Calculated properties

| compound | space group | case | theory | remark | result |
|---|---|---|---|---|---|
| GeAsSe | - | free-standing 2D crystal | PBEsol | - | cell parameter a 5.032 Å; unit-cell edge length b 10.18 Å; out-of-plane distance between the outermost atoms 3.398 Å |
| PdK2As2 | Cmcm, orthorhombic | - | r2SCAN | - | bulk modulus K 23 GPa |
| elemental cerium (Ce) | Fm-3m, cubic | neutral interstitial C atom, vs. pure elements, 27 atoms/cell | PBEsol | - | formation energy E_f 0.43 eV |
| PdCo6 (1 0 0) surface | C2/m, monoclinic | 7.8 Å thin film | PBEsol | - | average nearest-neighbor distance 2.355 Å; separation of the film's two opposite outermost atomic planes 7.186 Å; shortest nearest-neighbor distance 2.261 Å |
| Pd4TeSe3S4 | P1, triclinic | - | PBEsol | - | D_calc 6.303 g/cm^3; average nearest-neighbor distance 2.305 Å; cell parameter a 5.688 Å; unit-cell edge length b 5.782 Å; unit cell dimension c 7.358 Å; average nearest-neighbor distance around Se (CN = 3) 2.390 Å |
| ZrAs2S6 | P42/m, tetragonal | - | PBE | doubtful | mean high-frequency relative permittivity 7.457; n_avg (long-wavelength limit, mean over directions) 2.731 |
| silicon(IV) oxide (SiO2) | - | (0001)-oriented slab, ca. 7 Å thick, outermost oxygen exchanged for selenium | PBEsol | - | E_vac − E_VBM 6.39 eV |
| Pb2AlCo2 (10-10) surface | P-3m1, trigonal | 3.5 Å thin film | RPBE | doubtful: it includes the strain energy of another functional's geometry | specific surface energy 1.16 J m⁻² |